DFT results

Formula  System  Theory  Remark  Result
hydroxylated (101) surface of α-cristobalite SiO2 with 4.9 single silanol groups nm⁻²  etch step (*O)3Si(OH) + COF2(g) → (*O)3SiF + COF(OH)(g) (COF2 replacing OH), 1.63 nm² supercell  HSE06-D3(BJ)//r²SCAN+rVV10  not checked against measurements  adsorption energy of the unreacted molecule (negative = exothermic) -0.40 eV; energy of reaction between the separated reactants and the separated products -0.72 eV; ΔE from separated reactants to adsorbed products, prior to desorption -1.42 eV; desorption energy of the product molecule 0.70 eV
2×1-reconstructed clean Si(001) surface at +3.0% biaxial in-plane strain  reaction PH3(g) → PH2* + H* (dissociative adsorption) at the two atoms of one dimer (bare Si and bare Si), 2.51 nm² supercell  RPBE//r²SCAN+rVV10  not checked against measurements  precursor-state adsorption energy before reaction (negative = bound) -0.74 eV; E_rxn (product vs. separated reactants) -1.84 eV